DFT results

formula	space group	case	method	substitution energy [eV]
Al2Ga4P3As3	Pm, no. 6	Se substitutional on P (Se_P) (site 1 of 3), 1 out of 6	SevenNet-l3i5 (machine-learned potential)	-0.2